anatase (titanium dioxide), Ni_Ti defect, charge -2, spin 1, about D2d symmetry, nucleus: Ni with 6 O at 2.01 to 2.09 Å, part of the defect and with the most spin by HSE06 (remark: transition-metal guests' couplings missed their lab check; much of the isotropic part may be the PAW potential's error; the orbital term is left out, and may be large) => ⁶¹Ni A-tensor principal value (smallest in magnitude) 70.2 MHz, principal component of A(⁶¹Ni) with the second-largest absolute value 70.2 MHz, largest-magnitude principal value of the ⁶¹Ni hyperfine tensor 70.6 MHz, core-polarisation contribution to a_iso(⁶¹Ni) 86.9 MHz